Simulation summary

| formula | symmetry | case | theory | remark | result |
|---|---|---|---|---|---|
| SiO2(101) surface (α-cristobalite) bearing 4.9 OH/nm² as single silanols | - | reaction O-AlMe(OiPr)* + OH → O-Al(OH)(OiPr)* + Me (ligand's substitution by a radical; following O-H* + AlMe2(OiPr) → O-AlMe(OiPr)* + CH4; the grafted Al is bonded to one O and one OH of the surface), lateral cell area of 1.63 nm² | transition-state theory on HSE06-D3(BJ)//r2SCAN+rVV10 | not checked against measurements; a barrierless path may exist; an electron probably moves on adsorption; the saddle may be that of another motion; the surface has already gained unpaired spins | log10 k (s⁻¹) for barrier crossing from the adsorbed state, 100 °C 7.1; log10 k (s⁻¹) for barrier crossing from the adsorbed state, 200 °C 8.2; log10 k (s⁻¹) for barrier crossing from the adsorbed state, 300 °C 9.0; log10 k (s⁻¹) for barrier crossing from the adsorbed state, 400 °C 9.6 |
| Sb2Te3 | - | Sb primary knock-on atom (PKA), tetradymite-type (R-3m), 6-fold Te coordination of the PKA, 140 atoms, 0 K, r2SCAN+rVV10 lattice constants, PKA direction [-1 0.39 0.61 0.14] in four-index hexagonal notation, 19° from the nearest PKA→neighbour bond vector, passing 1.0 Å from the Te atom 2.8 Å along its path, one run with E_PKA = 20.6 eV | r2SCAN molecular dynamics | - | PKA displacement magnitude Δr(t = 77.94 fs) 2.40 Å; PKA displacement magnitude Δr(t = 114.58 fs) 3.04 Å; PKA displacement magnitude Δr(t = 170.48 fs) 3.24 Å; PKA displacement magnitude Δr(t = 259.51 fs) 3.48 Å; PKA displacement magnitude Δr(t = 387.01 fs) 4.03 Å; PKA displacement magnitude Δr(t = 574.51 fs) 3.78 Å |
| Sc | P63/mmc, No. 194 | cleavage along the (10-10) plane | r2SCAN meta-GGA | this method missed its lab check; a lower, probably false magnetic state was set aside; leaves out plastic flow and lattice trapping | minimum Griffith mode-I fracture toughness over crack-front directions 0.447 MPa m^0.5; maximum Griffith mode-I fracture toughness over crack-front directions 0.452 MPa m^0.5 |
| h-BN | P63/mmc, No. 194 | complex of a N vacancy and antisite B on the N sublattice (V(N)–B(N)), at the measured lattice, charge 0, spin 1/2, about Cs symmetry, nucleus: B with 3 B at 1.58 to 1.63 Å, part of the defect and with the most spin | PBEsol on HSE06 geometries | - | a_iso(¹¹B) 2.30 MHz; ¹¹B anisotropic hyperfine constant b (A∥ = a + 2b) 18.9 MHz; ¹¹B quadrupolar coupling constant CQ 4.66 MHz; N↑ − N↓ in the atom's Voronoi cell 0.344 electrons |
| B substituting for Si at the coincidence interface of tetragonal MoSi2(110) with N-terminated wurtzite AlN(000-1) | - | one solute atom per 0.71 nm², matched at 4:9 surface cells, rotated by 0.1°, AlN strained by -2.8% and -3.1% | r2SCAN meta-GGA | not checked against measurements; an idealized interface, with no sites tried inside the AlN | minimum segregation energy over all sites, relative to a substitutional site in bulk MoSi2 (negative if bound) -0.70 eV |
| wurtzite AlN | P63mc, No. 186 | complex of Ti replacing Al and Ga replacing Al (Ti(Al)–Ga(Al)), charge 0, spin 1/2, about C1 symmetry, nucleus: Al with 4 N at 1.86 to 1.90 Å, 3.17 Å from the atom with the most spin | PBEsol on HSE06 geometries | - | e²qQ/h of ²⁷Al 1.82 MHz; N↑ − N↓ in the atom's Voronoi cell 0.006 electrons |
| amorphous In-Zn oxide (In:Zn = 1:5) | - | O atom (bonded to 4 Zn; 2.95 Å from the defect) at an O vacancy holding one H (charge +1; as H on metal; the missing O was bonded to 4 Zn; nearest metals Zn at 1.9 Å, Zn at 2.0 Å, Zn at 2.1 Å, Zn at 2.1 Å and Zn at 3.5 Å) | LAK on r2SCAN geometries | such values missed their lab check; a learned potential made the glass | NQCC C_Q for ¹⁷O 2.16 MHz |
| HfI4 adsorbed on the Hf/N-terminated HfN(100) surface | - | - | optB88-vdW//rev-vdW-DF2 | the same calculation in rev-vdW-DF2 missed its lab check on binding energies | ΔG_ads (harmonic approximation, 200 °C, 10 Pa) -3.48 eV; ΔG_ads (harmonic approximation, 300 °C, 10 Pa) -3.19 eV; ΔG_ads (harmonic approximation, 400 °C, 10 Pa) -2.90 eV |
| uncovered (110) face of tungsten | - | surface W atom (bonded to 10 W, and to S of the adsorbate; level with the adsorbate-free surface's top heavy atom; one of 3 alike) beside reacted SOCl2 (split into S (on W), O (on W) and 2 × Cl (on W)), adsorbed at a surface density of 0.88 × 10¹⁴ per cm² | r2SCAN+rVV10 | other products may be lower | shortest W-W bond distance 2.68 Å; d_max(W–W) 3.32 Å; length of the W-S bond to the adsorbed species 2.41 Å |
| reaction (Cp)* → cyclo[CCHCHCHCH]* + H* on Si-terminated MnP-type RhSi(011) (axes b < a < c) precovered with 12.6 Si per nm² | - | lateral cell area: 1.58 nm² | rev-vdW-DF2 | not checked against measurements; the surface itself rearranges; the search may have missed a lower arrangement of the layer | reaction energy with each species adsorbed separately -0.09 eV |
| Si dangling bond (backed by two N and one O) near the interface of SiO2 on Si3N4 | - | 0.7 Å into the amorphous Si3N4 from interface 2, total charge +1, reaction: Si-H → bare Si + H on a nearby anion | HSE06 + transition-state theory with a kT/h prefactor | one path at one site in one model; not checked against measurements | log10(k_rev/s⁻¹) with zero-point energy correction at 125 °C -16.0; log10(k_rev/s⁻¹) with zero-point energy correction at 400 °C -3.9 |
| amorphous In-Ga-Zn-O (In:Ga:Zn = 2:2:1) | - | O atom (neighbours Ga at 1.85 Å (which has 4 O), Ga at 1.96 Å (5 O), In at 2.09 Å (6 O)), defect-free, melt-quenched sample 6, broadened by 1 eV, energy scale aligned to the experimental peak of ZnO | r2SCAN with half a core hole | not checked against measurements; a learned potential made the glass | O K-edge XANES peak height (absolute cross section, peak 1 of 4) 1.02 Mb; O K-edge absorption cross section at the 2nd of 4 peaks 0.96 Mb; O K-edge XANES intensity at the top of peak 3 of 4 (as a cross section) 0.94 Mb; oxygen K-edge X-ray absorption cross section at peak 4 of 4 0.50 Mb |
| single Na atom on free-standing graphene with a single C vacancy (biaxial tension, 4%) | - | at its landing site | r2SCAN+rVV10 | this method missed its lab check | out-of-plane distance from the center plane of the sheet 1.92 Å |
| β-Ga2O3 | C2/m, No. 12 | complex of Zr replacing Ga and Zn replacing Ga (Zr(Ga)–Zn(Ga)), charge +1, spin 1/2, on the Ga site with 4 O at a mean 1.84 Å and the Ga site with 6 O at a mean 2.00 Å, about C1 symmetry, nucleus: O with 3 Ga at 1.87 to 2.03 Å, 2.38 Å from the atom with the most spin | r2SCAN on HSE06 geometries | - | quadrupolar coupling constant χ of oxygen-17 0.73 MHz; N↑ − N↓ in the atom's Voronoi cell 0.271 electrons |
| Al2O3 on (001) germanium | - | O atom (bonded to 1 Al at 1.88 Å and 2 Ge at 1.91 to 1.92 Å; 4.2 Å from the defect's centre; 0.6 Å into the amorphous Al2O3 from the interface) at a Ge dangling bond (backed by three Ge) with N in place of the Ge (charge -1; spin moment 1 μB; 1.2 Å into the Ge from the interface) in a stack | r2SCAN ΔSCF on HSE06 geometries | atoms' shifts narrowly missed their lab check; one small model of the interface; the mean of any spin-split line | core-level shift (CLS) of O 1s from its mean binding energy inside the pristine (defect-free) amorphous Al2O3 0.31 eV |
| gaseous IrCp(CO)(PH3) | - | name: carbonyl(cyclopentadienyl)(phosphine)iridium | G0W0@ωB97X-D3(BJ)//ωB97X-D3(BJ) | not checked against measurements | electron binding energy of occupied level 19, numbered downward from the highest with degenerate levels taken together 21.5 eV; electron binding energy of occupied level 20, numbered downward from the highest with degenerate levels taken together 22.8 eV; electron binding energy of occupied level 21, numbered downward from the highest with degenerate levels taken together 27.3 eV; electron binding energy of occupied level 22, numbered downward from the highest with degenerate levels taken together 33.1 eV |
| PdCu | Pm-3m, No. 221 | - | r2SCAN meta-GGA | - | Bader net atomic charge on Pd with 8 Cu and 6 Pd nearest neighbours -0.25 e; Bader net atomic charge on Cu with 8 Pd and 6 Cu nearest neighbours 0.25 e |
| gaseous WCl5(OtBu) | - | name: (tert-butoxo)pentachlorotungsten | binary-encounter-Bethe (BEB) theory on Hartree-Fock orbitals with an ωB97M-V threshold | not checked against measurements | Maxwell-averaged electron ionisation rate coefficient ⟨σv⟩ at Te = 2 eV 4.7e-16 m³/s; Maxwell-averaged electron ionisation rate coefficient ⟨σv⟩ at Te = 3 eV 4.6e-15 m³/s; Maxwell-averaged electron ionisation rate coefficient ⟨σv⟩ at Te = 5 eV 3.4e-14 m³/s; Maxwell-averaged electron ionisation rate coefficient ⟨σv⟩ at Te = 10 eV 1.9e-13 m³/s |
| rutile GeO2 | P42/mnm | Al on Ge's site next to N on O's site, charge +1, spin 1/2, about C1 symmetry, nucleus: Ge with 6 O at 1.82 to 2.03 Å, 2.78 Å from the atom with the most spin | PBEsol on HSE06 geometries | this charge is never the stable one; the isotropic part lacks core polarization | ⁷³Ge isotropic HF parameter a -11.3 MHz; anisotropic ⁷³Ge hyperfine coupling constant b (A∥ = a + 2b) -0.91 MHz |
| substitutional indium (In_Hf) near the interface in an amorphous HfO2-on-In3GaZn2O8 stack, both layers amorphous | - | 1.2 Å from interface 2 in a-HfO2, coordinated by 6 O | TASK | one site in one model; shallow levels aren't counted | energetically favored charge state with the Fermi level at the top of the valence band of amorphous In3GaZn2O8 1 e; most stable charge state when EF lies at the CBM of a-In3GaZn2O8 -1 e |
| individual Sb adatom at the Al(111) B-step with triangular microfacets | - | - | r2SCAN+rVV10 | not checked against measurements | E_ads at the step foot (vs. free atom, negative = bound) -3.554 eV |
| P42/nmc tetragonal Hf0.5Zr0.5O2 containing 6.25% lanthanum and 6.25% phosphorus on the metal sites | - | zero external stress, random alloy modelled by one Hf14Zr14La2P2O64 SQS | HSE06 on r2SCAN+rVV10 geometries | not checked against measurements; the tetragonal cell is distorted, and is tetragonal only on average | calculated Eg (counting any defect levels) 5.69 eV |
| Pd at the coincidence interface of Rh(111) with Ti-terminated TiN(111) | - | one solute atom per 1.00 nm², matched at 16:13 surface cells, rotated by 13.9°, TiN strained by -0.4% and -0.4% | RPBE | the same calculation in r2SCAN missed its lab check; an idealized interface, with no sites tried inside the TiN; the conductor would break within itself first | Rice-Wang strengthening energy per solute atom (positive = strengthening, negative = embrittling), solute remaining on the TiN surface -1.02 eV |
| CH3Br on Si-terminated ZrSi2(021) (cell axes c < a < b) | - | - | r2SCAN+rVV10//rev-vdW-DF2 | the same calculation in rev-vdW-DF2 missed its lab check | ΔE_ads (negative for stable adsorption) -0.59 eV; E_form (ref. CH4(g), HBr(g), H2(g)) 0.26 eV |